Computed values

Crystal & Symmetry & Method & Remark & Result \\
\hline
ordered NbTe$_{0.25}$S$_{1.75}$ & No. 156 & rVV10 & - & atomic volume 21 Å³/atom \\
ordered AlP$_{0.75}$As$_{0.25}$ & No. 166 & HSE06 & - & incompressibility 107 GPa \\
BaCa2SiO5 & P-42m & HSE06 & doubtful: it includes the strain energy of another functional's geometry & energy of mixing ΔE$_{mix}$ (reference states: Ba$_{3}$SiO$_{5}$ and Ca$_{3}$SiO$_{5}$, both in space group P-43m) 65.47 meV/atom \\
CrVCoSi & F-43m & r2SCAN & - & atomic volume 11 Å³/atom \\